Simulation summary

Compound, Space group, Case, Method, Result
Zn3Ru, #221, (1 1 1) surface plane, RPBE, RPBE ΔE_ads(*H) -0.44 eV; RPBE ΔE_ads(*S) -0.92 eV; DFT-RPBE ΔΔE_ads(H − S) 0.48 eV
Zn9Ni3Y, #12, (0 0 1) surface plane, RPBE, RPBE ΔE_ads(*H) -0.20 eV; CH3 adsorption energy (RPBE) 0.68 eV; H adsorption energy minus CH3 adsorption energy (RPBE) -0.89 eV
Al2Ni2Si, #164, -, RPBE, RPBE ΔE_ads(*H) -0.13 eV
Mn3O, P4/nmm, (001) surface, RPBE, RPBE ΔE_ads(*H) -0.23 eV; OH adsorption energy (RPBE) -0.87 eV; H adsorption energy minus OH adsorption energy (RPBE) 0.64 eV
ThYSi2, #15, (0 0 1) surface plane, RPBE, RPBE ΔE_ads(*H) -0.51 eV; NH2 adsorption energy (RPBE) -1.25 eV; H adsorption energy minus NH2 adsorption energy (RPBE) 0.73 eV
Lu5Sb2Te2, I4/mmm, "(001) surface, slab: large", RPBE, RPBE ΔE_ads(*H) 0.00 eV; CO adsorption energy (RPBE) -0.60 eV; H adsorption energy minus CO adsorption energy (RPBE) 0.61 eV
CoSn2 (cobalt distannide), #140, "(1 1 0) surface plane, slab: large", RPBE, RPBE ΔE_ads(*H) 0.10 eV
HfNbO4, P21212, "(011) surface, slab: large", RPBE, RPBE ΔE_ads(*H) -0.08 eV; RPBE ΔE_ads(*N) 0.07 eV; DFT-RPBE ΔΔE_ads(H − N) -0.15 eV